Simulation summary

r2SCAN+D3(BJ) gives a (11-20)-oriented MgCdHg3S5 surface (R3m, no. 160) (d_slab = 8.3 Å) an ionization energy of 6.0 eV. r2SCAN+SOC gives a neutral Rh-on-Ta antisite (next to 8 Rh and 4 Ta) in Ta3IrRh2 (P4/mmm) (24-atom cell) a density of states within about 0.4 eV of the Fermi level of 0.725 states/eV per atom. rVV10 gives a two-dimensional (2D) nanosheet of Hf2ZrTiTe8 (C2/m, no. 12) (2 layers thick) a cleavage energy of 0.5 J/m². GGA-PBEsol gives a (11-20)-oriented hcp gold surface (P6_3/mmc, no. 194) (d_slab = 5.7 Å) (remark: doubtful) a density of states within about 0.2 eV of the Fermi level of 0.482 states/eV per atom. r²SCAN predicts that Al replacing Zn (site 4 of 4) in Be2Zn4SeTe5 (Cm, no. 8) (sublattice concentration 1/12) (remark: doubtful) has a substitution energy of 1.5 eV. HSE predicts that MgHgZn2Te4 (R3m) has a theoretical widest gap near the Fermi level of 1.337 eV and a theoretical gap between filled and empty levels of 1.337 eV. optB88-vdW gives W substituting for Mo in MoCoGa (F-43m) (1 in 8) (remark: doubtful: it includes the strain energy of another functional's geometry) a substitution energy of 0.2 eV. OFR2 predicts that Pd2Sn4Sb (R-3m, no. 166) (remark: doubtful: it includes the strain energy of another functional's geometry) has a formation energy of -0.2 eV per atom. GGA-PBEsol predicts that a neutral Rh interstitial in La2Rh4AuAs3 (P-4m2, no. 115) (periodic cell with 30 atoms) (remark: doubtful: the average over energy may be far from the value at the Fermi level itself, and can even change the other way) has a density of states within about 0.4 eV of the Fermi level of 0.568 states/eV per atom. GGA-PBEsol predicts that a (11-20)-oriented YCr2O6 surface (P-31m, no. 162) (d_slab = 9.8 Å) has a magnetic moment of 0.3 μB per atom. B3LYP predicts that As replacing Te (site 2 of 3) in Cd3SeTe2 (C222, no. 21) (12.5% As doping) (remark: doubtful: the k-mesh, or the interpolation on it, may be too coarse) has a theoretical widest gap near the Fermi level of 0.749 eV, a net spin moment of the cell of 1 μB and a largest spin moment on one atom of 0.214 μB. r²SCAN predicts that Zn3Al3Ga2 (R-3m, no. 166) has a density of 5.487 g/cm³, a mean distance to the nearest neighbour of 2.731 Å, a lattice constant a of 5.812 Å, a lattice constant c of 12.93 Å, a mean distance from Ga to its 6 nearest neighbours of 2.731 Å and a mean distance from Al to its 6 nearest neighbours of 2.731 Å. r2SCAN+rVV10 predicts that TaCo6Si6 (P6/mmm, no. 191) has a density of states within about 0.4 eV of the Fermi level of 0.495 states/eV per atom. mBEEF predicts that the (111) surface of Mn3Pt (Pm-3m) (6.2 Å film) (remark: doubtful) has a magnetic moment of 2.9 μB per atom. AM05 gives Ti2WCu4Al (P2_1/m, no. 11) (remark: doubtful: it includes the strain energy of another functional's geometry) a formation energy of 0.0 eV per atom. GGA-PBEsol gives NaTmS2 (R-3m, no. 166) a formation energy of -1.7 eV per atom. HSEsol gives the (100) surface of GaAl2N3 (C2/m) (18.5 Å film) an ionization energy of 5.3 eV. GGA-PBEsol predicts that neutral Sn on the Se site (8-fold site) in a sheet of W2SnS4Se2 (periodic cell with 27 atoms) (remark: doubtful) has an electron affinity of 5.0 eV. GGA-PBEsol gives Ca2RhIn3 (R-3m, no. 166) a density of states within about 0.4 eV of the Fermi level of 0.530 states/eV per atom. HSE03 predicts that a (110)-oriented Ta2S3 surface (P2_1/m, no. 11) (d_slab = 8.6 Å) (remark: doubtful: this k-mesh is coarse for a metal) has an electron affinity of 3.0 eV. HSE gives neutral Nb on the Zr site in Hf2ZrNbN4 (Pmm2, no. 25) (32-atom cell, μi = μi(pure element)) (remark: doubtful: it includes the strain energy of another functional's geometry) a formation energy of 1.5 eV. HSE gives neutral Si on the Rh site in ScRhCuSi2 (I-4m2, no. 119) (periodic cell with 25 atoms) a density of states within about 0.4 eV of the Fermi level of 0.349 states/eV per atom. optB86b-vdW gives a two-dimensional (2D) nanosheet of NbW2S3Te3 (Cm, no. 8) (3 layers thick) (remark: doubtful) a work function of 5.1 eV. MACE-MPA-0 (machine-learned potential) predicts that Mg replacing Ni in Cu2NiAsS4 (I-42m, no. 121) (sublattice concentration 1/4) has a substitution energy of -1.8 eV. HSE gives neutral Br on the P site in Ca4PAsBr2 (P2/m, no. 10) (32-atom cell, μi = μi(pure element)) (remark: doubtful: it includes the strain energy of another functional's geometry) a formation energy of 1.1 eV. LDA gives a neutral Ba monovacancy in BaSrSi (F-43m, no. 216) (periodic cell with 24 atoms) (remark: doubtful) a net spin moment of the cell of 0.405 μB and a largest spin moment on one atom of 0.045 μB. GGA-PBEsol gives MgGa (P-6m2, no. 187) a density of states within about 0.2 eV of the Fermi level of 0.368 states/eV per atom and a mean Fermi velocity of 12.26 10⁵ m/s. HSE predicts that AcTlSe2 (R-3m, no. 166) has a theoretical smallest direct gap of 2.500 eV and a hole mass (harmonic mean over directions) of 0.323 m_e. PET-OMat-S (machine-learned potential) gives a (100)-oriented BaAg2SiS2Te2 surface (C2, no. 5) (d_slab = 17.8 Å) (remark: doubtful: the cells may differ in a second way, such as a distortion that only some of them made, so their differences needn't come from the stated change) a surface energy of 0.1 J/m². HSE12 predicts that the (001) surface of ZrPtGa2 (Pnma) (19.7 Å film) (remark: doubtful: it includes the strain energy of another functional's geometry) has a surface energy of 2.1 J/m². GGA-PBEsol predicts that Cu substituting for Pt in A15 Nb3Pt (Pm-3n) (1 in 8) has a density of states within about 0.4 eV of the Fermi level of 1.056 states/eV per atom. HSE predicts that a (001)-oriented CuPtSb surface (Cmce, no. 64) (d_slab = 12.9 Å) has a theoretical band gap of 0.0 eV.